According to r2SCAN on HSE06 geometries, the Ga–Ga complex (GaAs–GaAs) in zinc-blende GaAs (charge -1, spin 1/2, about C1 symmetry, nucleus: As with 4 Ga at 2.45 to 2.47 Å, 3.99 Å from the atom with the most spin) (remark: sensitive to the k-mesh) has a quadrupole coupling constant e²qQ/h of ⁷⁵As of -10.5 MHz and a spin-up minus spin-down electron count in the atom's Voronoi cell of 0.040 electrons.